Simulation summary

the gas-phase reaction In(triaz)3 → In(triaz)2 + triaz (triaz: 1,3-diisopropyltriazenido) was studied in a collision-limit estimate on r2SCAN-D4//PBE0-D3(BJ) (remark: not checked against measurements), where its maximum possible log10 k∞ at 200 °C, k∞ in s⁻¹ equals -9.5, its maximum possible log10 k∞ at 300 °C, k∞ in s⁻¹ equals -3.7 and its maximum possible log10 k∞ at 400 °C, k∞ in s⁻¹ equals 0.3.

adsorbed SiH₃SiH₂ on the Mo–Si-terminated t-MoSi₂(110) surface (t = tetragonal) was studied in rev-vdW-DF2 (remark: this method missed its lab check; an adsorbate has partly split), where its E_form using SiH₄ gas and H₂ gas as references equals -2.11 eV.

Within B2GP-PLYP-D3(BJ)//ωB97X-D3(BJ), the gas-phase dissociative electron attachment e⁻ + GeMe2(CF3) → GeMe(CF3)⁻ + CH3 (remark: not checked against measurements) is found to have a 0 K thermochemical limit for the reaction of 0.67 eV.

substitutional Cl on the O site in the W(110)/m-HfO₂(010)/W(110) metal–insulator–metal stack (interface 1, 1.9 Å from the electrode's outermost plane, site bonded to 1 Hf and 2 W, 9.4×10¹³ /cm²) was studied in DFT-HSE06 (remark: one site in one model; includes another atom's leaving its site), where its Bader electron transfer from the defect to the electrode equals 0.30 and its Bader partial charge of Cl equals -0.79 e.

Co(CH₂CHCH₂)(CO)* dissociation into Co(CO)* and CH₂CHCH₂* on the Al/Co-terminated CoAl(110) surface was studied in optB88-vdW//rev-vdW-DF2 (remark: this method puts whole depositions too far uphill), where its ΔEr (each adsorbed species calculated separately) equals 0.15 eV.

Within DFT-r2SCAN, slip by 1/3[2-1-10] on (0001) in SiC [P63mc] (4H polytype, in the shuffle set, with 10×10²⁰ free holes per cm³) (remark: not checked against measurements) is found to have an unstable stacking-fault energy, relaxed only along the normal of 4208 mJ/m², a normalized displacement at the GSFE curve maximum, with atoms relaxed only normal to the fault plane of 0.5 and a τ_max (relaxed only along the normal) of 44.37 GPa.

Within LC-ωPBE-D3(BJ)/SMD//B3LYP-D4, the wet-etch step in which H₂SO₄ in water breaks the Ge-O bond of Ge(OH)₃-OSiH₃ (cluster model of the oxide formed on SiGe) (with 3 extra water molecules treated explicitly, 1 mol L⁻¹ preassembled etchant, via an associative pathway) (remark: this method missed its lab check) is found to have a ΔG of the reactant complex vs. separated reactants (25 °C) of 18.9 kJ mol⁻¹, a Gibbs free energy of the first transition state (Ge-O bond formation and H transfer) relative to the separated reactants at 25 °C of 28.7 kJ mol⁻¹, a ΔG of the first intermediate (adduct) vs. separated reactants at 25 °C of 28.4 kJ mol⁻¹, a free energy of the hydrogen-transfer transition state TS2 with respect to the isolated reactants at 25 °C of 39.0 kJ mol⁻¹, a Gibbs free energy change from the separated reactants to the second intermediate, an adduct, at 25 °C of 40.6 kJ mol⁻¹ and a ΔG‡ for H transfer via TS3 measured from the separated reactants at 25 °C of 41.2 kJ mol⁻¹.

Within r2SCAN+rVV10//rev-vdW-DF2, CH3NCH2 adsorbed on Sc/Si-terminated ScSi(010) (axes c < a < b) (remark: the same calculation in rev-vdW-DF2 missed its lab check on binding energies; the program warned about an electronic state) is found to have a harmonic free energy of adsorption at 10 Pa and 200 °C of -0.64 eV, a harmonic free energy of adsorption at 10 Pa and 300 °C of -0.38 eV and a harmonic free energy of adsorption at 10 Pa and 400 °C of -0.13 eV.